{"compound": "CuHfS4Y", "space_group": "Imma, no. 74", "method": "r2SCAN", "distance to the next valence band [eV]": 0.06}
{"compound": "CdNa2O4Zn2", "space_group": "C2/m, no. 12", "method": "r2SCAN", "distance to the next valence band [eV]": 0.26}
{"compound": "HfO6Ti2", "space_group": "C2/m, no. 12", "method": "r2SCAN", "distance to the next valence band [eV]": 0.20}
{"compound": "C4H11NO4", "space_group": "Pca21, no. 29", "method": "r2SCAN+rVV10", "distance to the next valence band [eV]": 0.00}
{"compound": "Cs3LuSb2O6", "space_group": "P-3m1", "method": "r2SCAN", "distance to the next valence band [eV]": 0.82}
{"compound": "Ac2InO6Sc", "space_group": "P21/c, no. 14", "method": "r2SCAN", "distance to the next valence band [eV]": 0.07}
{"compound": "BaPRbSe4", "space_group": "P21/m, no. 11", "method": "r2SCAN+rVV10", "distance to the next valence band [eV]": 0.13}
{"compound": "CrLa2O6", "space_group": "C2/c, no. 15", "method": "r2SCAN", "distance to the next valence band [eV]": 0.00}